DFT results

La4Te7 (P-42m, No. 111)
functional: r2SCAN+rVV10
free path beyond which half of the heat is carried at 300 K by the Boltzmann equation in r2SCAN: 17.8 nm
share of the heat-carrying phonons' scattering that is by four-phonon collisions at 300 K by the Boltzmann equation in r2SCAN: 7.9 %

K2MnSe2 (Ibam, No. 72)
functional: r2SCAN+rVV10
free path beyond which half of the heat is carried at 300 K by the Boltzmann equation in r2SCAN: 16.9 nm
share of the heat-carrying phonons' scattering that is by four-phonon collisions at 300 K by the Boltzmann equation in r2SCAN: 12.8 %

BaSnP (P4/nmm, No. 129)
functional: r²SCAN
free path beyond which half of the heat is carried at 300 K by the Boltzmann equation in r2SCAN: 4.2 nm
share of the heat-carrying phonons' scattering that is by four-phonon collisions at 300 K by the Boltzmann equation in r2SCAN: 39.6 %

RaGa2O4 (P63)
functional: r²SCAN
free path beyond which half of the heat is carried at 300 K by the Boltzmann equation in r2SCAN: 18.6 nm
share of the heat-carrying phonons' scattering that is by four-phonon collisions at 300 K by the Boltzmann equation in r2SCAN: 16.3 %

InGeSe3 (P-31m)
functional: r2SCAN+rVV10
free path beyond which half of the heat is carried at 300 K by the Boltzmann equation in r2SCAN: 52.9 nm
share of the heat-carrying phonons' scattering that is by four-phonon collisions at 300 K by the Boltzmann equation in r2SCAN: 6.3 %

BaCaFeN2 (C2/m, No. 12)
functional: r²SCAN
free path beyond which half of the heat is carried at 300 K by the Boltzmann equation in r2SCAN: 61.2 nm
share of the heat-carrying phonons' scattering that is by four-phonon collisions at 300 K by the Boltzmann equation in r2SCAN: 4.0 %

Hg2CdSe3 (Cc, No. 9)
functional: r²SCAN
free path beyond which half of the heat is carried at 300 K by the Boltzmann equation in r2SCAN: 11.8 nm
share of the heat-carrying phonons' scattering that is by four-phonon collisions at 300 K by the Boltzmann equation in r2SCAN: 36.3 %

HgIn2GeAs4 (I-42m, No. 121)
functional: r2SCAN+rVV10
free path beyond which half of the heat is carried at 300 K by the Boltzmann equation in r2SCAN: 56.8 nm
share of the heat-carrying phonons' scattering that is by four-phonon collisions at 300 K by the Boltzmann equation in r2SCAN: 25.2 %